[r2SCAN] an O vacancy near the interface of SiO2 on Si3N4, 5.1 Å into the amorphous SiO2 from interface 1, at a site bonded to 2 Si (remark: one site in one model; a metastable level in HSE06; includes a wider rearrangement of the stack; not converged with the cell's size; the same calculation in HSE06 missed its lab check): E(+2/+1) − E_V, with E_V of amorphous Si₃N₄ = 0.31 eV